Simulation summary

Crystal; Theory; Remark; ΔE_r (each adsorbed species calculated separately) [eV]
dissociation of adsorbed MoO2F into adsorbed MoO2 and F on Mo(111); optB88-vdW//rev-vdW-DF2; this method puts whole depositions too far uphill; 0.19
CHCHCHC* + O* -> CCHCHC* + OH* on Ru (10-11); rev-vdW-DF2; not checked against measurements; 0.15